Within r²SCAN, scheelite-type hafnium germanate is found to have an electronic permittivity of 4.34, a lowest optical vibration at Γ of 144 cm⁻¹, a highest vibration at Γ, with the longitudinal shift of 830 cm⁻¹ and a mean frequency of the polar vibrations of 250 cm⁻¹. La3Si4 (Immm) was studied in r²SCAN, where its bulk modulus equals 78 GPa. LiBi3O6 (R3) was studied in r2SCANh, where its calculated band gap equals 3.09 eV. Zn2TeSe (R3m) was studied in HSE06+D3 (remark: without LO-TO splitting), where its top optical phonon equals 224 cm⁻¹. Fe7Ni (Im-3m) was studied in r2SCAN, with independent particles, where its film's extinction coefficient k at 193 nm equals 1.65, its film's refractive index n at 193 nm equals 0.91 and its thickness for an optical density of 3 at 193 nm equals 69 nm. Within r²SCAN, brannerite-type magnesium metavanadate (C2/m) is found to have a net moment of 0.00 μB per atom. BaIn2Bi (Cmcm) (gap: HSE06, wavelength: 193, period: 100, width: 30, height: 150) was studied in r2SCAN, with independent particles, where its film's refractive index n at 193 nm equals 0.79 and its film's extinction coefficient k at 193 nm equals 2.04. Within HSE06, Ba3GeO (Pnma) is found to have a least vertical distance from the electrons' band to the next, near its edge, in HSE06, up to 5 eV of 0.14 eV.